formula  system  functional  result
Hf0.5Zr0.5O2 (polar orthorhombic Pca2₁) doped with Mg on 3.12% of the cation sublattice and charge-balanced by vacancies on 1.56% of O sites  on a (111) polar-phase template at 0% epitaxial strain, in its own energetically favored orientation, one Zr16Hf15MgO63 quasirandom configuration  r2SCAN+rVV10  average Bader charge of Mg 1.77 e; average Bader charge of Hf 2.73 e; average Bader charge of Zr 2.69 e; average Bader charge of O -1.36 e
HfO2 (polar orthorhombic Pca2₁) doped with Mg on 3.12% of the cation sublattice and charge-balanced by vacancies on 1.56% of O sites  on a (111) polar-phase template at +3% epitaxial strain, in its own energetically favored orientation, one Hf31MgO63 quasirandom configuration  r2SCAN+rVV10  average Bader charge of Mg 1.77 e; average Bader charge of Hf 2.73 e; average Bader charge of O -1.37 e